First-principles data

## YSc2Al3N6 (C2/m), +2% biaxial strain in the (001) plane
DFT (PBEsol) results
lattice constant a: 5.391 Å
lattice constant b: 9.619 Å
lattice constant c: 5.218 Å
density: 4.411 g/cm³
mean distance to the nearest neighbour: 2.059 Å
shortest distance from Y to its first shell of neighbours: 2.302 Å

## Ga3AsP2O12 (C2), +1.6% biaxial strain in the (001) plane
HSE06@PBE results
calculated smallest direct gap: 5.883 eV

## Sr3Bi2O8 (R-3m)
DFT (PBEsol) results
mean electron mass: 0.26 electron masses

## Pd2Ag (Cmcm), at 8 GPa
DFT (PBEsol) results
lattice constant a: 3.913 Å
lattice constant b: 11.67 Å
lattice constant c: 3.824 Å
density: 12.20 g/cm³
mean distance to the nearest neighbour: 2.719 Å